Computed values

[DFT (PBEsol)] Pb5S2SeTe2 (I4mm): cell volume per atom = 29.8 Å³/atom
[r2SCAN meta-GGA] NaAuC2 (P4/mmm), biaxially strained by +2% in the (001) plane: cell volume per atom = 18.8 Å³/atom
[SevenNet-l3i5 (machine-learned potential)] YNi2P2 (P4/nmm): cell volume per atom = 14.2 Å³/atom
[r2SCAN+D3(BJ)] C4H9Cl2F3O3PTeSb (P21/c): cell volume per atom = 13.0 Å³/atom
[r2SCAN meta-GGA] Mn2Pd3Ni (C2/m): cell volume per atom = 14.2 Å³/atom
[DFT (PBEsol)] Co3CuAl3 (R3m): cell volume per atom = 12.4 Å³/atom
[HSE06 hybrid DFT] Sc6Ru4FeCo (P4/mmm), +2% axial strain in the [100] direction (remark: doubtful): cell volume per atom = 16.7 Å³/atom
[r2SCAN meta-GGA] In3Ga4Sb4As3 (R3m): cell volume per atom = 28.8 Å³/atom